| Formula | System | Method | Remark | Highest temperature of the ALD window, scanned from 50 to 400 °C [°C] |
|---|---|---|---|---|
| thermal ALD of Rh on Rh(111) from Rh(hfac)(CO)2, then chd | doses: 10 Pa for 2 s then 100 Pa for 10 s, with 5 s purges, chd: 1,3-cyclohexadiene, hfac: hexafluoroacetylacetonate | a mean-field microkinetic model on r²SCAN+rVV10//rev-vdW-DF2 (worse than guessing on published processes) | this model missed its lab check; the model has no sink for the precursor's carbon, so any that stays limits growth; no sign that the precursor is stable; the slab's lower magnetic state isn't used | 175 |
| thermal ALD sequence Ru(C$_{6}$H$_{6}$)(tmm)–purge–O$_{3}$–purge for Ru growth on Ru(0001) | doses: 10 Pa for 2 s then 100 Pa for 10 s, with 5 s purges, tmm: trimethylenemethane | a mean-field microkinetic model on r²SCAN+rVV10//rev-vdW-DF2 (worse than guessing on published processes) | this model missed its lab check; the model has no sink for the precursor's carbon, so any that stays limits growth; no sign that the precursor is stable | 400 |